First-principles data

crystal	case	functional	remark	quadrupole coupling C_Q of ¹¹⁵In [MHz]
InGaZnO₄ (amorphous, low density, 5.24 g/cm³)	In atom (bonded to 5 O; 3.44 Å from the defect) at interstitial H (charge -1; as H on metal; nearest metals Ga at 1.6 Å, Zn at 1.7 Å, In at 3.3 Å, Ga at 3.4 Å and In at 3.4 Å)	LAK on r²SCAN geometries	such values missed their lab check, which had only other elements; a learned potential made the glass; usually not the lowest form at this charge	-283